The band of the rock of GeH3 bonded to Si (mixed with the motion of the slab's own bonds; 4 modes per cell) at the reacting site after the step Ge2H6(g) → GeH3* + GeH3* (at an adatom and the nearest rest atom (bare Si and bare Si)) on clean Si(111)-2×2 with adatoms (1.5 nm² surface cell) was studied in PBEsol (remark: the product may have lower forms), where its intensity-weighted average harmonic wavenumber equals 430 cm⁻¹.

Within HSE06-D3(BJ), the band of the Si-N stretch of NH2 bonded to Hf and Si (2 modes per cell) at the reacting site after the step N-H* + HfCl4 → N-HfCl3* + HCl on α-cristobalite SiO2(101) with a surface NH2 density of 4.9 nm⁻² (1.6 nm² surface cell) (remark: such values missed their lab check in r2SCAN+rVV10; one of several forms of this termination; the product may have lower forms) is found to have an intensity-weighted average harmonic wavenumber of 836 cm⁻¹.

A defect pair of Fe replacing Ga and the Li interstitial (Fe_Ga–Li_i) in gallium mononitride (charge 0, Cs symmetry, local vibrational mode: the 2nd highest of 6, mostly of atoms other than the defect's Li) was studied in r²SCAN (remark: may lie within the host's longitudinal optical band), where its harm. freq. equals 750 cm⁻¹ and its harmonic mode frequency ω (defect Li as ⁶Li instead of ⁷Li) equals 755 cm⁻¹.

The band of the rock of CH3 bonded to N (mixed with the antisymmetric N-C stretch of CH3 bonded to N; the lower in wavenumber of 2 such; 10 modes per cell) at the reacting site after the step N-H* + Hf(NMe2)4 → N-Hf(NMe2)3* + HNMe2 on β-Si3N4(0001) functionalized with NH2 at 6.0/nm² and NH at 6.0/nm² (1.5 nm² surface cell) was studied in r2SCAN+rVV10 (remark: such values missed their lab check in r2SCAN+rVV10; the product may have lower forms), where its intensity-weighted average harmonic wavenumber equals 1119 cm⁻¹ and its harmonic wavenumber after deuteration (H → D) equals 910 cm⁻¹.

Within PBEsol, the band of the skeletal bend at N bonded to two C and two Ru (mixed with the rock of CH3 bonded to N; the higher in wavenumber of 2 such; one mode per cell) at the reacting site before the step SiMe3* → SiMe2* + Me* (earlier: SiMe3(NMe2) dissociates at its bond to NMe2) on clean Ru(0001) surface (1.0 nm² surface cell) (remark: such values missed their lab check in r2SCAN+rVV10) is found to have a harm. freq. of 497 cm⁻¹.

Within rev-vdW-DF2, the band of the Ru-C stretch of CH bonded to two C and Ru (mixed with the antisymmetric Hf-O stretch of O bonded to three Hf and Ru; symmetric Hf-O stretch of O bonded to two Hf and Ru; one mode per cell) at the reacting site after the step O-H* + RuCp2 → O-Ru(C5H5)* + CpH on hydroxylated m-HfO2(-111) with 2.3 terminal and 2.3 bridging OH groups per nm² (1.3 nm² surface cell) (remark: such values missed their lab check in r2SCAN+rVV10; the product may have lower forms; less sure, as it couples to atoms that were held) is found to have a harm. freq. of 436 cm⁻¹.

N on O's site next to interstitial Zn in wurtzite ZnO in P63mc (charge +1, C1 symmetry, local vibrational mode: the highest of 3 found about its light atoms, mainly a stretch of Zn-N) was studied in HSE06 at r2SCAN's lattice (remark: its lab check passed, but had no case like this), where its harm. freq. equals 672 cm⁻¹.

The band of the C-H stretch of CH3 bonded to N (the lower in wavenumber of 2 such; one mode per cell) at the reacting site after the step SiMe3(NMe2) → SiMe3* + NMe2* on clean Mo(110) surface (1.1 nm² surface cell) was studied in PBEsol (remark: such values missed their lab check in r2SCAN+rVV10; the product may have lower forms), where its harm. freq. equals 2746 cm⁻¹.

Within r²SCAN, a defect pair of Ga replacing Si and P replacing Ge (Ga_Si–P_Ge) in zinc-blende SiGe in F-43m (an ordered alloy, charge 0, C3v symmetry, local vibrational mode: the 2nd highest of 4, mainly a stretch of Ga-P, in a phonon gap) (remark: its lab check passed, but had no case like this) is found to have a harm. freq. of 293 cm⁻¹ and a vibrational wavenumber in the harmonic approximation using a cell with 64 sites and a single k point of 296 cm⁻¹.